We ran DFT-r2SCAN on Mn on Zn's site at the I1 stacking fault on (0001) in ZnO (No. 186) (charge state 0) (remark: not checked against measurements) and found that its ΔE_seg (site adjacent to the fault plane, nearest position, negative = segregation favored) is -0.016 eV and its change in fault energy per 1% of sites, estimated for a dilute random solid solution is -0.2 mJ/m².
We ran r²SCAN+rVV10 on the reaction O-H* + RuCpEt(CO)2 → O-RuEt(CO)2* + CpH (RuCpEt(CO)2 = dicarbonyl(cyclopentadienyl)(ethyl)ruthenium) on TiN(111) + 1 ML O (next-layer N sites) + 1/3 ML H (on O) (0.93 nm² surface unit cell) (remark: not checked against measurements) and found that its reaction energy from the separated reactants to the separated products is -0.05 eV.
We ran rev-vdW-DF2 on *CCHCHCHC → *CCHCHCC + *H over Mo(110) (remark: not checked against measurements) and found that its energy change of the surface reaction, each species adsorbed on its own is -0.39 eV.
We ran ωB97M(2)//PBE0-D3(BJ) on the gas-phase reaction Mo(O)HF2 → MoOF + HF (remark: not checked against measurements) and found that its enthalpy change of the reaction at 298 K is 228.1 kJ mol⁻¹.
When the reaction Si-O + NH3 → Si-NH2 + H-O of one molecule with one Si-O bond in Si4O5N2 in the amorphous state (attack at the Si of one SiO3N1 unit, 1.62 Å bond taken as typical, leaving O shared by 2 Si with a bridging angle of 124°) is calculated with PBE0-D3(BJ) on r²SCAN+rVV10 geometries (remark: not checked against measurements; a learned potential made the glass), the encounter complex energy relative to the infinitely separated molecule and glass is -0.26 eV.
We ran PBEsol (partly with r²SCAN force constants) + T-matrix and Boltzmann transport on a Sc substitutional on In (ScIn) in InAs (charge q = 0, n_def = 1×10²⁰ cm⁻³) (remark: the same calculation in r2SCAN missed its lab check; the host's gap nearly or wholly closes in this functional) and found that its average rate of phonon scattering by defects at 0.5 THz from bond-stiffness changes alone is 0.26 ns⁻¹, its average rate of phonon scattering by defects at 1 THz from bond-stiffness changes alone is 12 ns⁻¹, its average rate of phonon scattering by defects at 1.5 THz from bond-stiffness changes alone is 41 ns⁻¹ and its average rate of phonon scattering by defects at 2 THz from bond-stiffness changes alone is 20 ns⁻¹.
We ran harmonic transition-state theory on RPBE//rev-vdW-DF2 on the splitting of surface-bound BC into surface-bound B and C atoms on (110)-oriented, Al-terminated Al3Ti (remark: the saddle has no imaginary mode on a rigid slab; the surface itself rearranges) and found that its decadic logarithm of the forward rate coefficient in s⁻¹ at 200 °C is -9.4, its decadic logarithm of the forward rate coefficient in s⁻¹ at 300 °C is -5.5 and its decadic logarithm of the forward rate coefficient in s⁻¹ at 400 °C is -2.7.
We ran ωB97M-V//PBE0-D3(BJ) on the gas-phase reaction Ge(iPr)Cl3 → GeCl3 + iPr and found that its bond-breaking enthalpy at 298 K is 307.6 kJ mol⁻¹, its reaction Gibbs energy, Δ_rG, at T = 298 K and p = 1 bar is 249 kJ mol⁻¹, its reaction Gibbs energy, Δ_rG, at T = 500 K and p = 1 bar is 209 kJ mol⁻¹ and its reaction Gibbs energy, Δ_rG, at T = 700 K and p = 1 bar is 169 kJ mol⁻¹.
We ran DFT-HSE06 on a Zr substitutional on C (ZrC) in 4H-SiC (4H structure, zirconium off-center at the quasicubic carbon site, in the +2 charge state) (remark: from a small supercell, whose images affect the defect strongly) and found that its Zr–Si distance for the 3rd nearest Si atom among the neighbors of Zr and of its initial site is 2.49 Å, its k_stretch(Zr–Si) for the 3rd closest Si to Zr among those adjacent to it or to its initial site is 12.6 eV/Å², its interatomic distance between Zr and the 4th nearest of the silicon atoms neighboring it or its starting position is 2.63 Å and its stretching constant k(Zr–Si) for the 4th nearest Si among atoms neighboring Zr or its starting site is 7.6 eV/Å².
When the NH⁺ + H + 2e⁻ channel in electron ionization of gaseous NH2 is calculated with PBE0-D3(BJ)//ωB97X-D3(BJ) (remark: not checked against measurements; a ground state's spin is unsure), the thermodynamic energy threshold E_thr at 0 K is 17.60 eV.
When the gas-phase reaction Zr(MeCp)Et3 → Zr(MeCp)HEt2 + C2H4 is calculated with ωB97M-V (remark: not checked against measurements; the saddle lies below the separated products), the enthalpy of activation at 298 K (one step) is 94.8 kJ mol⁻¹, the Gibbs free energy of activation at 298 K and 1 bar (one step) is 103 kJ mol⁻¹, the Gibbs free energy of activation at 500 K and 1 bar (one step) is 107 kJ mol⁻¹, the Gibbs free energy of activation at 700 K and 1 bar (one step) is 110 kJ mol⁻¹ and the molar entropy of activation for one step at 298 K and 1 bar is -28 J/(mol K).
When Hf(HN(CH3)2)(N(CH3)2)3(NH2) adsorbed on Hf/N-terminated HfN(100) is calculated with optB88-vdW//rev-vdW-DF2 (remark: the same calculation in rev-vdW-DF2 missed its lab check; the program warned about an electronic state), the formation energy referenced to solid Hf and gas-phase CH4, NH3 and H2 is 0.49 eV.
When N_O in amorphous In-Ga-Zn-O (In:Ga:Zn = 1:2:1) (on O site, pre-defect bond distances to Ga/In/In = 1.86/2.06/2.16 Å, E_C − E_F = 0, w.r.t. ½N2 and ½O2) is calculated with DFT-HSE06 (remark: a learned potential made the glass; not checked against measurements, and a related check on crystals missed; a single hole may be bound too weakly; one site in one model; may include the glass's own relaxation), the formation energy at charge 0 is 4.65 eV.
When dissociation of adsorbed SiClI into adsorbed SiCl and an adsorbed I atom on Ni-terminated δ-Ni2Si(100) (axes b < a < c) is calculated with optB88-vdW//rev-vdW-DF2 (remark: the same calculation in rev-vdW-DF2 missed its lab check; an adsorbate has partly split; the saddle has no imaginary mode on a rigid slab), the activation energy from the adsorbed reactant is 0.39 eV.
We ran HSE06 at r²SCAN's lattice on a pair made of a Zr-site vacancy and a H interstitial (V(Zr)–H(i)) in ZrHfO4 (No. 7) (polar orthorhombic phase, Hf and Zr in alternate (001) planes, charge -1, C1 symmetry, local vibrational mode: the highest of 3, mainly a stretch of O-H) and found that its harmonic frequency is 3622 cm⁻¹.
We ran RPBE on rescaled r²SCAN geometries on a free-standing 1.2 nm diameter [110] nanowire of AlPt (No. 198) (54-atom Al27Pt27 repeat unit, axial transport at 300 K) (remark: not checked against measurements) and found that its ballistic conductance G_b with E_F shifted by -0.2 eV is 2.96 G₀, its ballistic conductance G_b with E_F shifted by -0.1 eV is 3.08 G₀, its ballistic conductance G_b with E_F shifted by +0.1 eV is 3.44 G₀ and its ballistic conductance G_b with E_F shifted by +0.2 eV is 3.32 G₀.
We ran RPBE//r²SCAN+rVV10 on cubic-phase TaN (100) surface, bare before adsorption, with 5.2 × 10¹⁴ Cl atoms/cm² adsorbed (surface unit cell of 0.77 nm²) (remark: r2SCAN+rVV10's magnetism here may be an artefact; the starting surface has a lower form) and found that its surface work function is 5.49 eV and its change in work function from the unmodified surface is 2.55 eV.
When rutile TiO2 with 2 Ti replaced by Al and 1 oxygen vacancy in a supercell of 8 formula units (lowest arrangement found, (110) film strained 50% of the way to the lattice of IrO2, space group Cm, the ideal rutile cell's axes a ≤ b, single domain at 0 K and fixed strain) is calculated with r²SCAN+rVV10 with PBEsol's Born charges and ε∞ (remark: this method missed its lab check; r2SCAN+rVV10 missed a lab check of how strain shifts anatase's soft mode; undoped rutile TiO2 comes out much too soft), the field-induced polarization perpendicular to the film at 1 MV/cm, for the softer field polarity is 3.01 μC cm⁻² and the stored energy density U (E = 1 MV/cm, out of plane, softer polarity) is 1.55 J/cm³.
When the reaction Ir(acac)(CO)2(g) + 3 (CH3)2NNH2(g) → Ir(s) + 3 CH3NCH2(g) + 3 HCN(g) + 4 CO(g) + 13/2 H2(g) (acac: acetylacetonate) is calculated with r²SCAN+rVV10//rev-vdW-DF2 (remark: this method missed its lab check, putting depositions too far uphill), the reaction energy without zero-point or thermal corrections is 11.25 eV, the Gibbs reaction energy at 200 °C, all gases at 1 bar each is 0.63 eV, the Gibbs reaction energy at 300 °C, all gases at 1 bar each is -1.16 eV and the Gibbs reaction energy at 400 °C, all gases at 1 bar each is -2.97 eV.
When the reaction (O)2Zr(NMe2)2* + H2O → (O)2Zr(NMe2)(OH)* + HNMe2 (co-reactant's ligand exchange; following O-H* + Zr(NMe2)4 → O-Zr(NMe2)3* + HNMe2 and then O-H* + O-Zr(NMe2)3* → (O)2Zr(NMe2)2* + HNMe2; the grafted Zr is bonded to four O of the surface) on monoclinic ZrO2(-111) with a bridging hydroxyl coverage of 4.5 OH/nm² (surface cell area 1.33 nm²) is calculated with HSE06-D3(BJ)//r²SCAN+rVV10 (remark: not checked against measurements), the adsorption energy prior to reaction, negative for binding is -1.41 eV, the reaction energy from separated reactants to separated products is 0.09 eV, the reaction energy at the most stable site found, from separated reactants to separated products is -0.66 eV, the E_rxn with the gaseous product still adsorbed, relative to the separated reactants is -1.37 eV and the product desorption energy is 1.45 eV.
When the breaking of the silicon–oxygen bond of SiF3-OSi(OH)3, a cluster mimicking SiO2, by the F⁻ anion with the NH4⁺ cation in water (3 additional explicit water molecules, 1 M preassociated etchant, associative pathway) is calculated with ωB97M-V/SMD//B3LYP-D4 (remark: this method missed its lab check), the Gibbs free energy of the reactant complex relative to the separated reactants at 25 °C is 7.8 kJ mol⁻¹, the G_rel of the 1st TS (forming Si–F bond, 25 °C, zero at separated reactants) is 10.4 kJ mol⁻¹, the Gibbs free energy of the first intermediate (adduct) relative to the separated reactants at 25 °C is -38.6 kJ mol⁻¹, the free energy of the second transition state (formation of the Si–O bond) relative to the isolated reactants at 25 °C is -19.0 kJ mol⁻¹, the Gibbs free energy of the second intermediate (adduct) relative to the separated reactants at 25 °C is -33.7 kJ mol⁻¹ and the Gibbs free energy of the third intermediate (adduct) relative to the separated reactants at 25 °C is 0.6 kJ mol⁻¹.
When an ordered monolayer of the thiol C18H38S (R-SH → RS* + H*, R = octadecyl, H* on a surface anion) on bare rutile TiO2(110) (2.61 molecules per nm², 1 per cell) is calculated with r²SCAN+rVV10 on rev-vdW-DF2 geometries (remark: this kind of calculation missed its lab check; sensitive to the slab's thickness; such changes were mostly too negative), the Φ_coated − Φ_uncoated (step in E_vac at zero band bending) is -0.68 eV.
We ran PBE0-D3(BJ)//ωB97X-D3(BJ) on Cl atom loss from gaseous GeCl(OH)2 to form Ge(OH)2 (remark: not checked against measurements) and found that its D_0 is 1.97 eV.
When an O atom (bonded to 1 In, 1 Ga and 2 Zn; 3.00 Å from the defect) at an O vacancy holding two H (charge 0; as two H on metals; the missing O was bonded to 1 In, 1 Ga and 2 Zn; nearest metals Ga at 1.8 Å, Zn at 1.8 Å, Zn at 2.5 Å, In at 2.9 Å and Zn at 3.5 Å) in amorphous oxide with a metal composition of In:Ga:Zn = 1:3:6 is calculated with DFT-r2SCAN (remark: such values missed their lab check; a learned potential made the glass; includes a lasting rearrangement of the glass), the ¹⁷O QCC (C_Q) is 2.46 MHz and the η_Q is 0.58.